When NH2NH adsorbed on Ru(0001) precovered with 0.6 cymene per nm² (1.59 nm² cell, cymene: p-cymene) is calculated with rev-vdW-DF2 (remark: this method missed its lab check on clean surfaces; the clean surface's cell may differ in width), the change in adsorption energy from the clean surface (positive if weaker) is 0.17 eV.